First-principles data

When a wurtzite GaN(0001) film sandwiched between two Pd(111) electrodes under short-circuit boundary conditions (8 cation planes thick, fcc Pd strained to fit the film, abrupt single-domain model, at the interface that the polarization points toward) is calculated with r²SCAN+rVV10 (remark: not checked against measurements), the areal density of contacts from the film's Ga to the electrode's Pd is 26.6 per nm², the shortest length of contacts from the film's Ga to the electrode's Pd is 2.42 Å and the mean length of contacts from the film's Ga to the electrode's Pd is 2.65 Å.